Calculated properties

crystal  space group  method  remark  enthalpy of mixing ΔH_mix from the Fmmm end members K2Pt3Te4 and K2Pd3Te4 [meV/atom]
K2Pd2PtTe4  C2/m  PBEsol  doubtful: the cell and its end members may not have kept one structure  -0.902